Calculated properties

Task: estimate the RPBE//r2SCAN+rVV10 result for the reaction Hf(CH3)2* + 2 F* → Hf vacancy + HfF2(CH3)2(g) at a top Hf atom (originally bonded to 5 F and 1 O) on amorphous HfO$_{2}$ surface with an F coverage of 6.7 nm⁻² (1.19 nm² cell) (remark: not checked against measurements; a state may be metastable; one patch of a glass that a learned potential made; the surface is metastable, as it has a lower form).
Answer: desorption energy of the etch product 0.96 eV

Task: estimate the r2SCAN+rVV10 result for the reaction Al(NMe2)* + 2 F* → Al vacancy + AlF2(NMe2)(g) at a top Al atom (originally bonded to 5 F) on (11$\bar{2}$0) facet of α-AlF$_{3}$ (1.39 nm² cell) (remark: not checked against measurements).
Answer: desorption energy of the etch product 4.50 eV

Q: What does HSE06-D3(BJ)//r2SCAN+rVV10 give for the reaction Al(CO)2* + 3 F* → Al vacancy + AlF3(CO)2(g) at a top Al atom (originally bonded to 2 O and 2 F) on amorphous Al$_{2}$O$_{3}$ surface with an F coverage of 7.2 nm⁻² (1.11 nm² cell) (remark: not checked against measurements; a state may be metastable; one patch of a glass that a learned potential made; the surface is metastable, as it has a lower form)?
A: The desorption energy of the etch product is 1.84 eV.